RP Sr5Zr4O13 (at 0 K, fixed strain, monodomain, Cmc2_1 at zero stress, axes a ≤ b from the undistorted RP cell) was studied in DFT (PBEsol) (remark: not checked against measurements; the cell is polar, so this may be a frozen ferroelectric's response), where its lowest principal static permittivity equals 24.7, its middle principal static permittivity equals 31.6 and its highest principal static permittivity equals 36.3.
perovskite BaZrO3 with 2 Ta for Zr and 1 Ba vacancy in 8 formula units (lowest arrangement found, stress-free, space group R-3m, pseudocubic axes a ≤ b ≤ c, single domain at 0 K and fixed strain) was studied in r²SCAN+rVV10 with PBEsol's Born charges and ε∞ (remark: this method missed its lab check), where its lowest principal static permittivity equals 50.5, its middle principal static permittivity equals 50.5 and its highest principal static permittivity equals 57.5.
perovskite BaTiO3 where K substitutes for 2 Ba and Nb substitutes for 2 Ti, per 8 formula units (one SQS configuration, stress-free cell, SG Cm, axes ordered a ≤ b ≤ c (pseudocubic), single domain, 0 K, fixed strain) was studied in DFT-LDA (remark: the same calculation in r2SCAN+rVV10 missed its lab check; the cell is polar, so this may be a frozen ferroelectric's response), where its lowest principal static permittivity equals 47.0, its middle principal static permittivity equals 87.5 and its highest principal static permittivity equals 123.
Sr-site-substituted SrTiO3 in the perovskite structure (4 Ba per 8 f.u.) (one quasi-random cell, (110) film at 0% biaxial strain, space group Cc, pseudocubic axes a ≤ b, single domain at 0 K and fixed strain) was studied in DFT (PBEsol) (remark: the same calculation in r2SCAN+rVV10 missed its lab check; functionals disagree over twofold along one direction; for one orientation of the dopants; the cell is polar, so this may be a frozen ferroelectric's response; omits the quantum motion that keeps real SrTiO3 non-polar), where its lowest principal static permittivity equals 62.0, its middle principal static permittivity equals 132 and its highest principal static permittivity equals 133.
perovskite BaTiO3 with 1 Bi for Ba and 1 Sc for Ti in 8 formula units (one quasi-random cell, stress-free, space group R3m, pseudocubic axes a ≤ b ≤ c, single domain at 0 K and fixed strain) was studied in DFT-LDA (remark: the same calculation in r2SCAN+rVV10 missed its lab check; the cell is polar, so this may be a frozen ferroelectric's response), where its lowest principal static permittivity equals 31.6, its middle principal static permittivity equals 81.2 and its highest principal static permittivity equals 81.2.